Simulation summary

[r²SCAN] Al2BeP4Si (space group I-4): ΔHf = -0.58 eV per atom
[r²SCAN+rVV10] BiCoRh (space group Cmcm): ΔHf = 0.14 eV per atom
[r²SCAN+rVV10] FNbO4Se (space group P2_1/c): ΔHf = -2.11 eV per atom
[r²SCAN] LiO27Ta27 (space group P4/mmm): ΔHf = -2.12 eV per atom